Calculated properties

BaSrGa4O8 (space group P-31m, #162) / HSE06 / computed band gap 4.57 eV
Pd3TeSe5 (space group P3m1, #156), on the lattice of Pt3TeSe5 / rVV10 / computed band gap 0.00 eV